The reaction O-H* + AlMe2(OiPr) → O-AlMe(OiPr)* + CH4 (first ligand exchange) on hydroxylated monoclinic HfO2(-111) with 2.3 singly coordinated (terminal) OH, 2.3 bridging OH and 2.3 H2O per nm² (surface supercell of 1.31 nm²) was studied in r2SCAN+rVV10 (remark: other bonds change too), where its zero-point vibrational energy (ZPVE) correction to the barrier height, measured from the adsorbed state equals -0.08 eV and its ΔZPE_ads before reaction equals 0.05 eV.
Within r2SCAN+rVV10, the etch step (*O)4Si + HCl(g) → (*O)3SiCl + *OH (HCl breaking the Si-O back bond) on bare α-quartz SiO2(0001) reconstructed into surface Si–O–Si bridges (in-plane cell area of 1.44 nm²) (remark: the saddle may be that of another motion) is found to have a ZPE correction to Ea (adsorbed state → TS) of 0.10 eV and a ZPE correction to the transition-state energy relative to the separated reactants of 0.13 eV.
Within r2SCAN+rVV10, the reaction O-H* + ZnEt2 → O-ZnEt* + C2H6 (first ligand exchange) on hydroxylated (0001) surface of hexagonal La2O3 with 10.0 OH groups per nm² (surface supercell of 1.20 nm²) is found to have a zero-point vibrational energy (ZPVE) correction to the barrier height, measured from the adsorbed state of -0.09 eV, a zero-point energy correction to the transition-state energy relative to the separated reactants of -0.10 eV, a ΔZPE_ads before reaction of -0.01 eV and a zero-point energy correction to the reaction energy from the separated reactants to the separated products of 0.02 eV.
The etch step CF4(g) → CF3 (on 1 Ru) + F (on 1 Ru), where the CF3 is held only through its F, with no bond from its C to the surface (CF4 breaking its C-F bond) on bare RuO2(110) surface (cell area 1.18 nm²) was studied in r2SCAN+rVV10 (remark: r2SCAN+rVV10's magnetism here may be an artefact), where its ΔZPE of activation from the adsorbed state equals -0.07 eV, its zero-point energy correction to the transition-state energy, relative to the separated reactants equals -0.04 eV and its zero-point energy correction to the pre-reaction adsorption energy equals 0.03 eV.
The etch step (*Ge)SiCl3 + HF(g) + H2O(g) → *GeH + H2O(g) + SiCl3F(g) (HF breaking the last Si-Ge back bond, with H2O as the proton's relay) on Ge(111) surface with each topmost Ge atom bonded to one H atom (in-plane cell area of 1.25 nm²) was studied in r2SCAN+rVV10, where its ZPE correction to Ea (adsorbed state → TS) equals 0.00 eV, its ZPE correction to the transition-state energy relative to the separated reactants equals 0.14 eV, its vibrational zero-point term in the energy of co-adsorption of both unreacted molecules equals 0.15 eV and its zero-point energy correction to the reaction energy from separated reactants to separated products equals 0.01 eV.
Within r2SCAN+rVV10, the reaction SiH2(g) + NH2* → NH(SiH3)* (insertion in a surface bond) at a surface In atom on H-terminated InN(0001) apart from the reaction site (θ_H = 0.75 ML, neighbouring In site occupied by H, cell area 1.30 nm²) (remark: the surface rearranged as it relaxed) is found to have a zero-point vibrational energy (ZPVE) correction to the barrier height, measured from the adsorbed state of -0.24 eV.
The reaction N-SiH(NMe2)2* + NH2 → N-SiH(NMe2)(NMeCH2)* + NH3 (hydrogen abstraction by a radical; following N-H* + SiH(NMe2)3 → N-SiH(NMe2)2* + HNMe2; the grafted Si is bonded to one NH of the surface) on β-Si3N4(0001) with 6.0 NH2 and 6.0 NH per nm² (1.50 nm² cell) was studied in r2SCAN+rVV10, where its ΔZPE (adsorbed reactants → transition state) equals -0.02 eV, its zero-point energy correction to the transition-state energy relative to the separated reactants equals 0.02 eV and its zero-point energy correction to the reaction energy (separated reactants to separated products) equals 0.04 eV.
Within r2SCAN+rVV10, the reaction NH3(g) → NH2* + H* (dissociative adsorption; NH2 goes to the In atom and H to the As atom) at two bonded surface atoms (bare In and bare As) on clean InAs(110) (1.57 nm² cell) is found to have a zero-point vibrational energy (ZPVE) correction to the barrier height, measured from the adsorbed state of -0.22 eV, a zero-point energy correction to the transition-state energy relative to the separated reactants of -0.12 eV, a ΔZPE_ads before reaction of 0.11 eV and a ZPE(product) − ZPE(separated reactants) of -0.08 eV.
The reaction As(CH3)3(g) → As(CH3)2* + CH3* (dissociative adsorption; As(CH3)2 goes to the As atom and CH3 to the Al atom) at two bonded surface atoms (bare Al and bare As) on adsorbate-free AlAs(110) (simulation cell of area 1.36 nm²) was studied in r2SCAN+rVV10, where its ΔZPE (adsorbed reactants → transition state) equals -0.11 eV, its zero-point energy correction to the transition-state energy relative to the separated reactants equals -0.04 eV, its ZPE correction to E_ads (before reaction) equals 0.06 eV and its ZPVE correction to the reaction energy from separated reactants to the product equals -0.02 eV.
Within r2SCAN+rVV10, the etch step *NH2 + *NH → *N + NH3(g) (NH3 forming from NH2 and a neighbouring NH; once the site has reacted with 3 HCl) on bare cubic TaN(100), distorted (cell area 1.54 nm²) (remark: its electronic state is in doubt; other bonds change too; the ideal slab's distortion is peculiar to this cell; the initial surface may have a lower form; the reference surface relaxed to a lower form; the saddle covers only a later part of the step) is found to have a zero-point correction to the activation barrier of -0.15 eV.
Within r2SCAN+rVV10, the ligand transfer F* + SiCl4 → Cl* + SiFCl3, which hands Cl to a top Al atom (originally bonded to 2 O and 2 F; already with 1 Cl in place of as many F) on fluorinated α-Al2O3(0001), with 10.2 F per nm² (1.37 nm² cell) (remark: the starting surface has a lower form) is found to have a ΔZPE of activation from the adsorbed state of -0.01 eV, a zero-point energy correction to the transition-state energy, relative to the separated reactants of 0.01 eV and a zero-point energy correction to the pre-reaction adsorption energy of 0.02 eV.
Within r2SCAN+rVV10, the reaction O-H* + Zn(iPr)2 → O-Zn(iPr)* + C3H8 (first ligand exchange) on hydroxylated ZnO (wurtzite) (0001), 5.6 bridging OH/nm^2 (surface supercell of 1.08 nm²) (remark: the polar slab has an unscreened field) is found to have a zero-point vibrational energy (ZPVE) correction to the barrier height, measured from the adsorbed state of -0.11 eV, a zero-point energy correction to the transition-state energy relative to the separated reactants of -0.12 eV, a ΔZPE_ads before reaction of -0.01 eV and a zero-point energy correction to the reaction energy from the separated reactants to the separated products of 0.02 eV.
Within r2SCAN+rVV10, the etch step (*Si)2CH2 + H(g) → (*Si)CH3 + *Si• (H• breaking the C-Si back bond, from the C side; once the site has reacted with 1 H2) on H/4H-SiC(000-1) at a coverage of one H on every surface C site (in-plane cell area of 0.98 nm²) (remark: on the hexagonally stacked one of this polytype's two terraces) is found to have a ZPE correction to Ea (adsorbed state → TS) of 0.04 eV, a ZPE correction to the transition-state energy relative to the separated reactants of 0.06 eV, a ZPE correction to E_ads (before reaction) of 0.02 eV and a ZPE correction to ΔE_rxn (product relative to separated reactants) of 0.24 eV.
The ligand transfer F* + GaCl3 → Cl* + GaFCl2, which hands Cl to a top In atom (originally bonded to 6 F) on InF3(01-12) (1.17 nm² cell) was studied in r2SCAN+rVV10, where its ΔZPE of activation from the adsorbed state equals 0.00 eV, its zero-point energy correction to the transition-state energy, relative to the separated reactants equals 0.04 eV, its zero-point energy correction to the pre-reaction adsorption energy equals 0.04 eV and its zero-point energy correction to the reaction energy, from separated reactants to separated products equals 0.00 eV.
The etch step CHF3(g) → CF2 (near the surface, with no covalent bond to it) + F (on 1 Sn) + H (on 1 O) (CHF3 breaking its C-F bond) on bare rutile SnO2(110) (1.29 nm² cell) was studied in r2SCAN+rVV10 (remark: other bonds change too; sensitive to the slab's thickness), where its ZPE correction to Ea (adsorbed state → TS) equals -0.17 eV and its ZPE correction to the transition-state energy relative to the separated reactants equals -0.15 eV.
The etch step *W + *OH + HF(g) → *W-F + H2O(g) (HF turning OH into H2O; once the site has reacted with 1 HF) on bare m-WO3(001) surface (cell area 1.08 nm²) was studied in r2SCAN+rVV10, where its ΔZPE of activation from the adsorbed state equals -0.02 eV, its zero-point energy correction to the transition-state energy, relative to the separated reactants equals 0.06 eV, its zero-point energy correction to the pre-reaction adsorption energy equals 0.07 eV and its zero-point energy correction to the reaction energy, from separated reactants to separated products equals 0.03 eV.